DFT results

amorphous HfO₂ with 6.7 × 10¹⁴ F atoms/cm², MoO2Cl2 adsorbed on a full inhibitor layer of (dimethylamino)trimethylsilane (bound by SiMe3(NMe2) + F* → C2H6N* + SiC3H9F; 2.5 per nm²), cell footprint 1.19 nm², gas pressure set to 10 Pa by transition-state theory on HSE06-D3(BJ)//r2SCAN+rVV10 (remark: not checked against measurements; one patch of a glass that a learned potential made; the slab has a lower form; with estimated vibrations) → log10 of the equilibrium fractional coverage by the intact molecule, ignoring reactions (400 °C) -4.1
TiN(100) (clean surface), MoO2Cl2 adsorbed on a full inhibitor layer of butylamine (bound by BuNH2 → C4H10N* + ½ H2; 5.6 per nm²), less one molecule per cell,, slab cell with a surface area of 1.78 nm² by r2SCAN+rVV10 → shortest distance from the molecule's Mo to the surface's N 2.09 Å, shortest distance from the molecule's O to the surface's Ti 1.81 Å, height of the precursor's Mo above the undisturbed layer's top heavy atom -4.6 Å, net Bader charge of the adsorbed molecule -1.42 e